Computed values

| Crystal | System | Method | Nearest-neighbour H–Cd distance, charge state +1 [angstrom] | off-center distance of the H dopant, charge state +1 [angstrom] | Nearest-neighbour H–Cd distance, charge state -1 [angstrom] | off-center distance of the H dopant, charge state -1 [angstrom] |
|---|---|---|---|---|---|---|
| wurtzite CdS | H on the S site (H_S) | r²SCAN+rVV10 | 1.92 | 0.68 | 1.80 | 1.64 |